DFT (r2SCAN) run on trigonal CaMgFeAs2 in P3m1 finished: magnetization M = 0.0 μB/atom
DFT (r2SCAN) run on trigonal Mn6NiZnSn in P3m1 finished: magnetization M = 0.0 μB/atom